First-principles data

crystal; symmetry; case; theory; adsorption energy of whole CH4 in r2SCAN [eV]
cesium nickel oxide Cs₂NiO₂; I4/mmm, no. 139; (110)-oriented surface; DFT (r2SCAN); -0.11
Pu-Tl compound PuTl₇; Fm3̄m, no. 225; (111)-oriented surface; DFT (r2SCAN); -0.23
lanthanum aluminum oxide La₄Al₃O₁₀; I4/mmm, no. 139; (001)-oriented surface; DFT (r2SCAN); -0.08
La-Ir-Zn compound La₂IrZn₃; Cm, no. 8; (201̄)-oriented surface; DFT (r2SCAN); -0.15